Calculated properties

Formula & Space group & Functional & Result \\
\hline
Ba2GeTe2S2 & P21/m & r2SCAN+rVV10 & mean electron effective mass 0.51 electron masses \\
RbMgSn & C2/m & r2SCAN shifted to the HSE06 gap & calculated onset above band gap 0.19 eV; onset of direct absorption at 10 per μm 1.07 eV; direct absorption at 589 nm 30 per μm; efficiency of an ideal solar cell 0.5 μm thick by direct absorption 9.4 % \\
La3Ru2Zn4 & C2/m & r2SCAN meta-GGA & formation energy -0.32 eV per atom \\
FeCo6 & I4/mmm & r2SCAN meta-GGA & wavelength (dip in reflectance) 610 nm; reflectance (dip in reflectance) 45 % \\
ordered Mg0.5Zn0.5Te & Pmc21 & HSE06 hybrid DFT & calculated least direct gap 2.59 eV; calculated band gap with spin-orbit coupling 2.31 eV; calculated least direct gap with spin-orbit coupling 2.31 eV \\
Sr2Zn2Al & Immm & r2SCAN meta-GGA & elastic constant (C44) 24.1 GPa; elastic constant (C55) 12.1 GPa; elastic constant (C66) 39.3 GPa \\
La3Pd4Sn6 & Pnma & r2SCAN meta-GGA & volume 24.0 Å³ per atom \\
MnPdTe2 & R3m & r2SCAN+rVV10 & bulk modulus 34 GPa \\